Computed values

rhombohedral GaIn4P3Sb2 (R3m, #160), under 4 GPa pressure | r²SCAN (remark: without LO-TO splitting) | highest optical phonon frequency at Γ: 346 cm^-1
orthorhombic GaInB2As4 (Amm2, #38) | HSE06 (remark: without LO-TO splitting) | highest optical phonon frequency at Γ: 615 cm^-1
tetragonal ordered ZnSe0.8Te0.2 (I-4m2, #119), +2% biaxial (100) strain at constant perpendicular cell length | PET-OMAD-S+D3(BJ) (machine-learned potential) (remark: without LO-TO splitting) | highest optical phonon frequency at Γ: 230 cm^-1
Cs2GeCl5Br (I4mm) | PBEsol+D3 (remark: without LO-TO splitting) | highest optical phonon frequency at Γ: 295 cm^-1
Cs2HgGeCl6 (Fm-3m) | vdW-DF3-opt2 (remark: without LO-TO splitting) | highest optical phonon frequency at Γ: 242 cm^-1
tetragonal Ni5GeSn (P4/mmm, #123) | HSE06 (remark: without LO-TO splitting) | highest optical phonon frequency at Γ: 288 cm^-1
rhombohedral GaGeSbSe4 (R3m, #160), cell parameters taken from ScGeSbSe4 | r2SCAN+rVV10 (remark: without LO-TO splitting) | highest optical phonon frequency at Γ: 235 cm^-1
monoclinic HfCaNa2Te4 (P2/m, #10), under biaxial strain of -2.4% in the (001) plane | PBEsol (remark: without LO-TO splitting) | highest optical phonon frequency at Γ: 219 cm^-1
chalcopyrite SnCdAs2, under biaxial strain of -0.8% in the (110) plane | LDA (remark: without LO-TO splitting) | highest optical phonon frequency at Γ: 231 cm^-1
Al3B2As5 (R3m) | PBEsol (remark: without LO-TO splitting) | highest optical phonon frequency at Γ: 654 cm^-1
tetragonal Ga3Co2Mn (P4/mmm, #123), -3.6% biaxial (110) strain at constant perpendicular cell length | r²SCAN (remark: without LO-TO splitting) | highest optical phonon frequency at Γ: 287 cm^-1
InGaAl3P5 (Imm2) | r²SCAN (remark: without LO-TO splitting) | highest optical phonon frequency at Γ: 470 cm^-1
trigonal TaVCN (P31m, #157) | PET-OMat-S (machine-learned potential) (remark: without LO-TO splitting) | highest optical phonon frequency at Γ: 752 cm^-1
tetragonal Co2EuGe2 (I4/mmm, #139) | PBEsol (remark: without LO-TO splitting) | highest optical phonon frequency at Γ: 302 cm^-1
monoclinic Pt2Ti2S3Se5 (Pm, #6) | rVV10 (remark: without LO-TO splitting) | highest optical phonon frequency at Γ: 312 cm^-1
tetragonal Li2Rb2SeTe (P4mm, #99) | PBEsol (remark: without LO-TO splitting) | highest optical phonon frequency at Γ: 338 cm^-1
NaLiIn2Te4 (I-4) | PBEsol (remark: without LO-TO splitting) | highest optical phonon frequency at Γ: 276 cm^-1
tetragonal Al3Fe4 (I4/mmm, #139) | PBEsol (remark: without LO-TO splitting) | highest optical phonon frequency at Γ: 378 cm^-1
hexagonal AgSrSi (P63/mmc, #194), cell parameters taken from SrCuSi | PBEsol (remark: without LO-TO splitting) | highest optical phonon frequency at Γ: 387 cm^-1
cubic AlNaCs2F6 (Fm-3m, #225), under biaxial strain of +2% in the (001) plane | PET-OMat-S (machine-learned potential) (remark: without LO-TO splitting) | highest optical phonon frequency at Γ: 497 cm^-1
cubic BiNiLa (F-43m, #216), applied [001]–[110] shear of +1.2% | r²SCAN (remark: without LO-TO splitting) | highest optical phonon frequency at Γ: 139 cm^-1
β-Li3N (P63/mmc, #194) | PBEsol (remark: without LO-TO splitting) | highest optical phonon frequency at Γ: 617 cm^-1
rhombohedral Zn3Al (R-3m, #166) | PET-OMat-S (machine-learned potential) (remark: doubtful: the cells may differ in a second way, such as a distortion that only some of them made, so their differences needn't come from the stated change; without LO-TO splitting) | highest optical phonon frequency at Γ: 241 cm^-1
orthorhombic AlV2 (Cmcm, #63) | r²SCAN (remark: without LO-TO splitting) | highest optical phonon frequency at Γ: 392 cm^-1